Simulation summary

RuIrO4 (Cmmm), neutral Ir vacancy, Ir-rich by DFT (r2SCAN) -> unrelaxed formation energy 5.60 eV, change of net moment 0.0 μB